{"formula": "LiC2O2", "sg": "C2/m", "case": "H_i center", "xc": "r2SCAN with HSE06 band edges", "PL FWHM (300 K, electron capture, initial charge 0) [eV]": 0.81}
{"formula": "AgCd2InS4", "sg": "I-42m", "case": "(110) face, AgInS2 termination above Cd2S2, from the bulk band edges", "xc": "hybrid DFT (HSE06)", "CBM depth below vacuum [eV]": 4.65}
{"formula": "SrCr2As2", "sg": "I4/mmm", "case": "(101) face, As termination above Cr", "xc": "DFT (r2SCAN)", "on-site magnetic moment μ of the outermost Cr atoms [Bohr magnetons]": 3.26}
{"formula": "6H-BaRuO3", "case": "(0001) face, a half layer of Ru termination above 3 O", "xc": "DFT (r2SCAN)", "surface energy σ [J/m2]": 1.29}